Calculated properties

gas-phase dissociation RhMe(CO) → Rh(CO) + CH3; CCSD(T)//ωB97X-D3(BJ) (remark: not checked against measurements; some of this molecule's thresholds have a large triples correction); BDE at 0 K: 2.40 eV
gas-phase dissociation MeN=CH2 → H2CN + CH3, parent molecule: N-methylmethanimine; B2GP-PLYP-D3(BJ)//ωB97X-D3(BJ) (remark: not checked against measurements); BDE at 0 K: 3.01 eV
loss of NH2 from Ge(NH2)4 to give Ge(NH2)3 in the gas phase; CCSD(T)//ωB97X-D3(BJ) (remark: not checked against measurements); BDE at 0 K: 3.86 eV
dissociation of gaseous Co(SiH3) into Co and SiH3; B2GP-PLYP-D3(BJ)//ωB97X-D3(BJ) (remark: not checked against measurements); BDE at 0 K: 2.51 eV
the gas-phase dissociation GaH2Et → GaHEt + H; PBE0-D3(BJ)//ωB97X-D3(BJ) (remark: not checked against measurements); BDE at 0 K: 3.26 eV
gas-phase dissociation Zn(CH2SiMe3)Cl → ZnCl + CH2SiMe3; r²SCAN-D4//ωB97X-D3(BJ) (remark: not checked against measurements); BDE at 0 K: 3.06 eV
gas-phase dissociation AuMe3 → AuMe2 + CH3; r²SCAN-D4//ωB97X-D3(BJ) (remark: not checked against measurements); BDE at 0 K: 1.56 eV
gas-phase dissociation OsCp → Os + Cp; r²SCAN-D4//ωB97X-D3(BJ) (remark: not checked against measurements; a structure keeps a stray imaginary mode); BDE at 0 K: 3.50 eV
gas-phase dissociation c-C3H6 → C3H5 (SMILES [CH]1CC1) + H, parent molecule: cyclopropane; B2GP-PLYP-D3(BJ)//ωB97X-D3(BJ) (remark: not checked against measurements); BDE at 0 K: 4.53 eV
gas-phase dissociation OPh → Ph + O, parent molecule: phenoxyl radical; PBE0-D3(BJ)//ωB97X-D3(BJ) (remark: not checked against measurements); BDE at 0 K: 5.44 eV
the gas-phase dissociation SiH3(NMe2) → SiH3 + NMe2; PBE0-D3(BJ)//ωB97X-D3(BJ) (remark: not checked against measurements); BDE at 0 K: 3.60 eV
gas-phase SeOBr fragmenting into SeBr and atomic oxygen; ωB97M-V//ωB97X-D3(BJ) (remark: not checked against measurements); BDE at 0 K: 3.74 eV
gas-phase BiOCl fragmenting into BiCl and atomic oxygen; CCSD(T)//ωB97X-D3(BJ) (remark: not checked against measurements); BDE at 0 K: 3.51 eV
gas-phase dissociation TaCl5(thf) → TaCl4(thf) + Cl, thf: tetrahydrofuran; r²SCAN-D4//ωB97X-D3(BJ) (remark: not checked against measurements); BDE at 0 K: 3.88 eV
gas-phase dissociation GaMeCl → GaMe + Cl; PBE0-D3(BJ)//ωB97X-D3(BJ) (remark: not checked against measurements); BDE at 0 K: 3.02 eV
gas-phase YCl3(NH3) fragmenting into YCl2(NH3) and atomic chlorine; PBE0-D3(BJ)//ωB97X-D3(BJ) (remark: not checked against measurements); BDE at 0 K: 5.60 eV
the gas-phase dissociation BCl(OH2) → BCl + H2O; r²SCAN-D4//ωB97X-D3(BJ) (remark: not checked against measurements); BDE at 0 K: 0.12 eV
gas-phase dissociation RhCp(NMe3) → RhCp + NMe3; B2GP-PLYP-D3(BJ)//ωB97X-D3(BJ) (remark: not checked against measurements); BDE at 0 K: 1.27 eV
gas-phase dissociation Ru(cod)(CO)3 → Ru(cod)(CO)2 + CO, cod: 1,5-cyclooctadiene; ωB97M-V//ωB97X-D3(BJ) (remark: not checked against measurements); BDE at 0 K: 1.38 eV
the gas-phase dissociation BMe2(OCH2CF3) → BMe2 + OCH2CF3; B2GP-PLYP-D3(BJ)//ωB97X-D3(BJ) (remark: not checked against measurements); BDE at 0 K: 5.89 eV
gas-phase dissociation SiMe3F → SiMe3 + F; CCSD(T)//ωB97X-D3(BJ) (remark: not checked against measurements); BDE at 0 K: 6.89 eV
gas-phase dissociation Ru(allyl)(CO)2 → Ru(allyl)(CO) + CO; ωB97M-V//ωB97X-D3(BJ) (remark: not checked against measurements); BDE at 0 K: 1.90 eV
gas-phase dissociation SiMe(OMe)3 → Si(OMe)3 + CH3; r²SCAN-D4//ωB97X-D3(BJ) (remark: not checked against measurements); BDE at 0 K: 3.80 eV
gas-phase MoF3Cl fragmenting into MoF3 and atomic chlorine; ωB97M-V//ωB97X-D3(BJ) (remark: not checked against measurements); BDE at 0 K: 3.26 eV